Computed values

r2SCAN meta-GGA run on Cs4CuAg3O4 (space group Fmm2) finished: mean electron effective mass = 0.42 m_e
r2SCAN meta-GGA run on Ir3Ni (110) surface (space group Pmmm), 8.7 Å film finished: surface energy = 2.4 J/m2
r2SCAN meta-GGA run on Zr2GaN (space group R3m), neutral Ga vacancy, 28-atom cell finished: density of states within about 0.4 eV of the Fermi level = 0.457 states/eV per atom
DFT-LDA run on Co11Pb5 (space group Pm-3m) finished: formation energy = 0.5 eV/atom
PET-MAD-S 1.6 (machine-learned potential) run on Hf3N (space group P6322), (11-20) surface, 11.0 Å film finished: surface energy = 2.8 J/m2
SevenNet-0 (machine-learned potential) run on HfMo2Si8W (space group Cmmm), neutral vacant Mo site (VMo), 24-atom cell, from the pure elements finished: formation energy = 2.9 eV
mBEEF run on FeGaNbNi (space group I-4m2), neutral Fe on the Nb site (FeNb), 32-atom cell, from the pure elements (remark: doubtful: it includes the strain energy of another functional's geometry) finished: formation energy = 0.3 eV
HISS run on CrF8Sc2 (110) surface (space group C2/m), 15.3 Å film finished: largest spin moment on one atom = 3.335 μB
AM05 run on scandium tantalate (space group Cmmm) (remark: doubtful) finished: mean electron effective mass = 0.82 m_e
PET-MAD-S 1.6 (machine-learned potential) run on AsPPd10Pt2 (space group I4/mmm) finished: transverse speed of sound in a polycrystal = 2.077 km/s, elastic Debye temperature = 280.2 K
DFT-LDA run on Au2CuNi3Sn6 (10-10) surface (space group P-3m1), 10.6 Å film finished: work function = 4.4 eV
r2SCAN+SOC run on AsCu3S4 (space group P-43m), In-for-As substitution (InAs), 1 in 4 finished: density of states within about 0.4 eV of the Fermi level = 0.413 states/eV per atom
HSE06+BSE run on CuAlSTe (space group Cc), (010) surface, 4.0 Å film finished: binding energy of the lowest direct exciton = 1.362 eV, energy of the lowest bright exciton = 1.921 eV
LAK run on GeMgSb2 (space group I-42d) finished: theoretical band gap = 0.9 eV
r2SCAN+D3(BJ)-ATM+SOC run on Au8Ir (space group I4/mmm), Cu-for-Au substitution (CuAu) (next to 11 Au and 1 Ir), 12.5% Cu finished: density of states within about 0.4 eV of the Fermi level = 0.519 states/eV per atom
r2SCAN meta-GGA run on Pd2PtSc (space group P4/mmm), neutral vacant Sc site (VSc), 32-atom cell finished: mean outward shift of the defect site's first shell of neighbours = -0.028 Å, largest shift of a host atom = 0.040 Å
DFT (PBEsol) run on perovskite YGaO3 (space group Pnma), P substituting for O (4-fold site), 1 in 24 finished: net spin moment of the cell = 1 μB, largest spin moment on one atom = 0.375 μB
DFT (PBEsol) run on CuH2K (110) surface (space group C2/m), 16.6 Å film finished: electron affinity = 1.7 eV
r2SCAN+SOC run on HfIn4Pd5 (space group P4/mmm) finished: density of states within about 0.2 eV of the Fermi level = 0.332 states/eV per atom
r2SCAN meta-GGA run on Pd7Pt3 (space group P-1), Ag-for-Pd substitution (AgPd) (site 1 of 4), 1 in 21 finished: density of states within about 0.4 eV of the Fermi level = 1.522 states/eV per atom
r2SCAN+rVV10 run on OSn2Ti6 (space group P-3m1), neutral interstitial Sn (Sn_i), 27-atom cell finished: density of states within about 0.4 eV of the Fermi level = 0.793 states/eV per atom
HSE06 hybrid DFT run on AgScTe2 (001) surface (space group P-421m), 13.7 Å film finished: electron affinity = 4.0 eV
DFT (PBEsol) run on AlCu3Ni4 (space group Pmm2), Hg-for-Al substitution (HgAl), 1 in 4 finished: density of states within about 0.4 eV of the Fermi level = 0.862 states/eV per atom
Stillinger-Weber (force field) run on Cd5SSe4 (space group I-4) (remark: without LO-TO splitting) finished: highest zone-center phonon frequency = 346 cm-1
r2SCAN meta-GGA run on Ge2Ru2Y (space group I4/mmm), As-for-Ge substitution (AsGe), 1 in 10 finished: density of states within about 0.4 eV of the Fermi level = 0.462 states/eV per atom
HLE17 run on gadolinium monosilicide (space group Pnma) finished: density of states within about 0.2 eV of the Fermi level = 1.881 states/eV per atom, spin polarisation near the Fermi level = -76.60 %, largest spin moment on one atom = 6.696 μB
HSE06 hybrid DFT run on MnMo5Nb6 (001) surface (space group Immm), 13.4 Å film (remark: doubtful: it includes the strain energy of another functional's geometry) finished: surface energy = 2.9 J/m2
PET-OMAD-S (machine-learned potential) run on CuInSn (space group F-43m) finished: lowest optical phonon at the zone centre (negative if imaginary) = 121.8 cm⁻¹
PBEsol+DMFT run on 1T-vanadium disulfide finished: largest lasting moment of a d shell in the paramagnet = 0.452 μB, largest instantaneous moment of a d shell = 1.835 μB
DFT (PBEsol) run on FrPbBi (space group Imm2), (010) surface, 14.3 Å film finished: ionization energy = 3.5 eV
DFT (PBEsol) run on OSrY (space group P-1), neutral vacant O site (VO) (site 1 of 2), 36-atom cell, from the pure elements finished: formation energy = 6.3 eV
TM run on MoSeTe3Ti (space group C2/m), two-dimensional crystal, 1 layer (remark: doubtful) finished: work function = 5.1 eV